a collision-limit estimate on PBE0-D3(BJ) predicts that the gas-phase reaction GaH2(OiPr) → GaH(OiPr) + H (remark: not checked against measurements) has a log10 of an upper bound on the high-pressure rate constant in s⁻¹ (200 °C) of -18.5, a log10 of an upper bound on the high-pressure rate constant in s⁻¹ (300 °C) of -12.3 and a log10 of an upper bound on the high-pressure rate constant in s⁻¹ (400 °C) of -8.0. ωB97M-V//ωB97X-D3(BJ) gives gaseous MnI(CO)2 (name: dicarbonyliodomanganese) (remark: not checked against measurements; spin-contaminated; probably a little low, as the bonds to iodine come out too short) a vertical electron affinity of 1.26 eV and an anion vertical detachment energy of 2.21 eV. scalar-relativistic MP2 predicts that the isolated neutral Pd–Lu diatomic system (lowest state found, referenced to the free atoms) (remark: not checked against measurements) has an interaction energy (0.45 Å apart) of 5142.0 eV, an interaction energy (0.9 Å apart) of 364.4 eV, an interaction energy (1 Å apart) of 216.8 eV, an interaction energy (1.1 Å apart) of 131.0 eV, an interaction energy (1.2 Å apart) of 79.68 eV and an interaction energy (1.3 Å apart) of 48.11 eV. DFT-r2SCAN gives Gd on C's site in 4H-SiC (space group P63mc) (on the 2a site with 4 Si neighbours at a mean 1.89 Å) a distance from the Gd atom to its nearest neighbour, C (charge +5) of 2.51 Å, a displacement of the Gd atom from the lattice site (charge +5) of 0.99 Å, a distance from the Gd atom to its nearest neighbour, C (charge +4) of 2.49 Å, a displacement of the Gd atom from the lattice site (charge +4) of 0.99 Å, a distance from the Gd atom to its nearest neighbour, Si (charge +3) of 2.37 Å and a displacement of the Gd atom from the lattice site (charge +3) of 1.00 Å. LAK on r²SCAN geometries gives an In atom (neighbours O at 2.05, 2.08 and 2.20 Å; nearest metal Zn at 3.00 Å; 1.89 Å from the defect) with the most spin in its sphere at an O vacancy (charge +1; the missing O was bonded to 2 In and 2 Zn; nearest metals In at 1.9 Å, Zn at 2.1 Å, In at 2.4 Å, Zn at 2.5 Å and Zn at 3.5 Å) in amorphous In-Ga-Zn oxide (In:Ga:Zn = 2:1:3) (remark: not checked against measurements; a learned potential made the glass; the isotropic part lacks core polarization; this form is never the stable one in HSE06) an isotropic ¹¹⁵In hyperfine coupling of 3119 MHz, a principal ¹¹⁵In hyperfine value (smallest in size) of 3023 MHz, a principal ¹¹⁵In hyperfine value (middle in size) of 3024 MHz and a principal ¹¹⁵In hyperfine value (largest in size) of 3311 MHz. LAK on r²SCAN geometries gives an O atom (neighbours Ga at 1.87 Å (which has 4 O), Ga at 1.90 Å (5 O), Ga at 1.93 Å (4 O); 2.35 Å from the defect) at interstitial H (charge -1; as H on metal; nearest metals Ga at 1.7 Å, Ga at 1.8 Å, Ga at 2.3 Å, Ga at 2.8 Å and In at 3.3 Å) in amorphous InGaO_x (In/Ga = 1/5) (remark: such values missed their lab check; a learned potential made the glass; usually not the lowest form at this charge) a quadrupole coupling C_Q of ¹⁷O of 5.06 MHz and a field-gradient asymmetry η of 0.51. RPBE predicts that NiMgGe (space group Pnma) (remark: not checked against measurements) has a ballistic conductance per area (across the (111) plane) of 0.569 ×10¹⁵ S/m² and a ballistic conductance per area (mean over all planes) of 0.519 ×10¹⁵ S/m². HSE06-D3(BJ)//r²SCAN+rVV10 predicts that the reaction Ru(tmm)(CO)3 → Ru(tmm)(CO)2* + CO (Ru(tmm)(CO)3 = tricarbonyl(trimethylenemethane)ruthenium) on non-crystalline Al2O3 with 7.2 surface OH groups per square nanometer (lateral cell area: 1.11 nm²) (remark: not checked against measurements; one patch of a glass that a learned potential made; the slab has a lower form) has a reaction energy (from the separated reactants to the adsorbed products) of 0.13 eV, a reaction energy (from the separated reactants to the separated products) of 0.47 eV and a desorption energy of the gaseous product of 0.34 eV. DFT-HSE06 gives Mo at an interstitial site in FeSi-type RuSi (chemical potentials referenced to the elemental phases) (remark: an unsure finite-size correction; a lower state may be missing; a hybrid suits this metal reservoir poorly; not checked against measurements) a formation energy with Fermi level in mid gap of 7.33 eV, a most stable charge with Fermi level in mid gap of 2 e, a formation energy with Fermi level at valence band top (charge +3) of 6.56 eV and a formation energy with Fermi level at valence band top (charge +2) of 6.58 eV. ωB97X-D3(BJ) gives the transition state of the gas-phase protolysis SiHCl3 + HI → SiHCl2I + HCl (singlet path) a magnitude of the imaginary frequency of 380 cm-1 and a total Hirshfeld charge on the first reactant's atoms of 0.07 e. HSE06-D3(BJ)//r²SCAN+rVV10 predicts that the reaction Ni* + CO(g) → Ni(CO)* at a top Ni atom (originally bonded to 5 Cl) on (10-14) facet of NiCl2 (lateral cell area of 1.44 nm²) (remark: not checked against measurements) has a reaction energy of the ligand's uptake of -0.54 eV. DFT-PBEsol gives ZrO2 (polar orthorhombic Pca2₁) doped with In on 6.25% of the cation sublattice and charge-balanced by vacancies on 1.56% of O sites ((001) film, +2% epitaxial strain, one Zr30In2O63 SQS supercell) (remark: not checked against measurements) a mean static permittivity (at fixed strain) of 28.5, a static permittivity normal to the film (at fixed strain) of 30.0, a mean optical permittivity of 5.46, a static permittivity along the long axis a (at fixed strain) of 23.3, a static permittivity along b (at fixed strain) of 32.1 and a static permittivity along the polar axis c (at fixed strain) of 30.0.